DFT results

- Mo(110)-(2×1) with 0.5 ML of O in threefold hollow sites, surface Mo atom (bonded to H, O and 10 Mo; 1.2 Å below the adsorbate-free surface's top heavy atom; one of 2 alike) beside reacted AsH3 (split into AsH (on Mo) and 2 × H (on Mo)), adsorbate coverage of 0.89 per nm²: r2SCAN+rVV10 (remark: other products may be lower) Mo-H bond distance 1.99 Å, Mo-O bond distance 2.04 Å, shortest Mo–Mo bond length 2.61 Å, longest Mo–Mo bond length 3.22 Å